First-principles data

According to r2SCAN, Sn substituting for Cu at the Σ5 (310)[001] symmetric tilt grain boundary in θ-CuAl2 (areal solute density 1.1 atoms/nm²) (remark: not checked against measurements; may include another fault beside the boundary) has an E_seg (best site, relative to the matching site in bulk CuAl2, negative if bound) of -0.34 eV.